First-principles data

- intermetallic Hf3NbMn8 (P3m1, no. 156): DFT-r2SCAN formation energy per atom -0.16 eV atom⁻¹
- HfNb2Sb (hafnium niobium antimonide) (Cmcm, no. 63): DFT-r2SCAN Hf-site Vzz -15.2 ×10²¹ V/m², quadrupole asymmetry parameter for hafnium 0.51, absolute value of eQV_zz/h at the hafnium nucleus 1240 MHz, position of the highest-frequency peak in the hafnium NQR spectrum 258 MHz, Sb-site Vzz -2.16 ×10²¹ V/m², quadrupole asymmetry parameter for antimony 0.89
- MnPdO4 (P21/c): r²SCAN+U Mn–O nearest-neighbor distance 1.87 angstrom, Pd–O nearest-neighbor distance 1.96 angstrom
- Pt3Ga5Si (C2/c): DFT-r2SCAN avg. Bader charge (Pt) -1.49 e, avg. Bader charge (Ga) 0.71 e, avg. Bader charge (Si) 0.95 e
- SrZn2P2 (strontium zinc phosphide) (I4/mmm, no. 139): DFT-r2SCAN in-plane electron effective mass m*ab 0.21 m0, effective electron mass in the c direction 1.2 m0
- Ce3Cu4Ge4 (cerium copper germanide) (Immm, no. 71): DFT-r2SCAN PDOS(EF) of cerium 5d orbitals per eV per atom of Ce 0.34, PDOS(EF) of cerium 4f orbitals per eV per atom of Ce 1.67, PDOS(EF) of copper 3d orbitals per eV per atom of Cu 0.069, PDOS(EF) of germanium 4s orbitals per eV per atom of Ge 0.009, PDOS(EF) of germanium 4p orbitals per eV per atom of Ge 0.16
- intermetallic Mn3Fe2 (R-3m, no. 166): DFT-r2SCAN Mn–Fe nearest-neighbor distance 2.63 angstrom
- Sc14HfZr (Amm2): DFT-r2SCAN total spin magnetization with SOC 7.83 μB per formula unit
- intermetallic AgAu2Zn8 (Immm, no. 71): DFT-r2SCAN interband imaginary permittivity ε″ at 3 eV 14, interband imaginary permittivity ε″ at 5 eV 2.4
- C16H12BrNO2 (P-1): r²SCAN+rVV10 C–H nearest-neighbor distance 1.08 angstrom, C–O nearest-neighbor distance 1.21 angstrom, C–C nearest-neighbor distance 1.35 angstrom, C–N nearest-neighbor distance 1.38 angstrom, C–Br nearest-neighbor distance 1.85 angstrom
- CsK2Cu3As2 (R-3m): r²SCAN+rVV10 Cs 5p orbital occupancy per atom 6.0, centre of gravity of the occupied Cs 5p states with respect to the top of the valence band -9.36 eV, K 3p orbital occupancy per atom 6.0, centre of gravity of the occupied K 3p states with respect to the top of the valence band -14.51 eV, Cu 3d orbital occupancy per atom 9.8, centre of gravity of the occupied Cu 3d states with respect to the top of the valence band -1.99 eV
- Na2NiGaO4 (sodium nickel gallium oxide) (P2/m, no. 10): r²SCAN+U mh* (∥ a) 0.99 m0, hole effective mass along the b axis 3.3 m0, mh* (⊥ ab plane) 30 m0
- Li2PuCl6 (lithium plutonium chloride) (P4_2/mnm, no. 136): DFT-r2SCAN density of states effective mass for electrons 14 m0, CB effective density of states at 300 K 1.4e+21 cm^-3, energy offset of the next same-spin conduction band 0.00 eV, separation between the spin-up and spin-down conduction band minima 1.07 eV, hole effective mass 2.7 m0, hole density-of-states effective mass 5.0 m0
- NaLiAl2Te4 (I-4): r²SCAN+rVV10 shifted to the HSE06 gap n⊥c (λ = 589 nm) 2.52, refractive index nc at 589 nm 2.50
- Sc3BiPO (P21/m): DFT-r2SCAN P 3p orbital occupancy per atom 4.1, DOS-weighted average of E − EF over occupied P 3p states -3.49 eV, O 2p orbital occupancy per atom 4.9, DOS-weighted average of E − EF over occupied O 2p states -6.15 eV
- Gd2Re2C3 (gadolinium rhenium carbide) (C2/m, no. 12): DFT-r2SCAN DOS-weighted average of E − EF over occupied C 2p states -4.18 eV
- Ca2PtInO6 (calcium platinum indium oxide) (P2_1/c, no. 14): DFT-HSE06 computed band gap Eg 0.31 eV
- LiAgCuF6 (lithium silver copper fluoride) (C2/c, no. 15): DFT-HSE06 computed band gap Eg 2.66 eV
- Cs2MgH4 (I4/mmm): DFT-r2SCAN elastic tensor component C11 36.5 GPa, elastic tensor component C12 12.8 GPa, elastic tensor component C13 7.0 GPa, elastic tensor component C33 29.9 GPa, elastic tensor component C44 7.0 GPa, elastic tensor component C66 29.5 GPa
- Tutton's salt Tl2Fe(SO4)2·6H2O: r²SCAN+U volume 11.0 A^3/atom
- Nd2OSeF2 (P6_3/m, no. 176): DFT-r2SCAN elastic shear modulus 47.8 GPa, E 122 GPa, Poisson coefficient 0.27, crystal density 6.52 g/cm^3, incompressibility K 88.8 GPa, universal anisotropy index A^U 0.10
- intermetallic TiFeRh6 (P4/mmm, no. 123): DFT-r2SCAN log-log slope of magnetic moment versus volume 0.68, incompressibility K 248 GPa
- β-copper monoiodide (P-3m1, no. 164): r²SCAN+rVV10 avg. Bader charge (Cu) 0.35 e, avg. Bader charge (I) -0.35 e
- Na2SrV4O12 (sodium strontium vanadium oxide) (P4/nbm, no. 125): DFT-r2SCAN elastic tensor component C11 87.3 GPa, elastic tensor component C12 29.3 GPa, elastic tensor component C13 28.9 GPa, elastic tensor component C33 59.1 GPa, elastic tensor component C44 30.2 GPa, elastic tensor component C66 25.1 GPa